SiBiTe3, Ge replacing Bi (Ge(Bi)) in a sheet, 1/6 substitution by LDA (remark: doubtful) => net spin moment of the cell 0.067 μB, largest spin moment on one atom 0.008 μB
ZrCu9In2 (R-3m) by r2SCAN => lattice constant a 4.908 Å, lattice constant c 24.18 Å
Cr3B2 (P4/mbm) by r2SCAN => density of states within about 0.4 eV of the Fermi level 0.727 states/eV per atom
CoPdZrSi2 (F222) by TPSS => calculated band gap 0.0 eV
Mg3Cd3STe5 (P3m1), neutral Te vacancy (V(Te)) (site 3 of 5), relative to the pure elements, supercell of 48 atoms by PBEsol => formation energy 3.1 eV
Ga2Al2PSbAs2 (Pm) by r²SCAN+D3(BJ) => formation energy -0.4 eV/atom
CsPdBr3 (C2/m) by mBEEF => hole mass (harmonic mean over directions) 2.583 m_e
BaMg4In8 (C2/m), neutral H in an interstitial position (H(i)), relative to the pure elements, supercell of 26 atoms by r2SCAN => formation energy 0.3 eV
Cd2Al8Sb2AsP5Se2 (Pm) by PET-OMAD-S (machine-learned potential) => volume 24 Å³/atom
1T-NbS2, Ru replacing Nb (Ru(Nb)), 1/9 substitution by HSE06+D3(BJ) => substitution energy 1.3 eV
BiF2Cl(001) surface (Cmcm), film thickness 10.8 Å by r2SCAN => electron affinity 4.3 eV
Ca2Cu3InSn4 (P-4m2) by SG4 => density of states within about 0.4 eV of the Fermi level 0.260 states/eV per atom
RbNiC2N2Cl (I4/mmm), neutral Cl on the N site (Cl(N)), 28 atoms/cell by PBEsol (remark: doubtful: the moment doesn't fit the electron count, so bands are partly filled on this k-mesh) => calculated widest gap near the Fermi level 0.261 eV, calculated gap between filled and empty levels 0.000 eV
RhPtGe (F-43m), neutral Pt-on-Rh antisite, 24-atom cell by LDA => density of states within about 0.4 eV of the Fermi level 0.319 states/eV per atom
CrS2 (R3m) by rMGGAC => mean electron effective mass 1.30 m_e
La3Al2Tl2Sn2 (Cm) by PBEsol => formation energy -0.5 eV/atom
Bi2Pd (Fm-3m), (110) surface, 14.3 Å film by LDA => work function 4.5 eV
SrRu2Ge2 (Fddd) by HSE06 => density of states within about 0.2 eV of the Fermi level 0.159 states/eV per atom
Sc3Ir3Ge2Si (P31m), neutral Ir vacancy (V(Ir)), relative to the pure elements, supercell of 27 atoms by rev-vdW-DF2 (remark: doubtful: it includes the strain energy of another functional's geometry) => formation energy 2.6 eV
ordered GeTe0.25Se0.75 (R-3m) by r²SCAN+rVV10 (remark: doubtful: it includes the strain energy of another functional's geometry) => formation energy -0.2 eV/atom
Ag9Cu(110) surface (P4/mmm), film thickness 8.1 Å by r2SCAN => mean distance to the nearest neighbour 2.784 Å, distance between the film's outermost nuclei 6.135 Å, shortest distance between two atoms 2.564 Å
GdFe2B2 (I4/mmm) by HSE06 => net magnetic moment 1.9 μB/atom
CsBiO2 (C2/c), Pb replacing Bi (Pb(Bi)), 1/8 substitution by r²SCAN+rVV10 => substitution energy 1.3 eV
V7W2Mo2 (C2/m), (001) surface, 11.4 Å film by HSE06 => density of states within about 0.2 eV of the Fermi level 0.601 states/eV per atom